Calculated properties

With HSE06, we obtain for ordered Mg0.8Cd0.2S [Cmc21, no. 36] a calculated bandgap of 3.9 eV.
Calculations on B3 Gd1 O6 [C2/m, no. 12] with r²SCAN yield a lowest zone-center optical phonon frequency of 22 1/cm.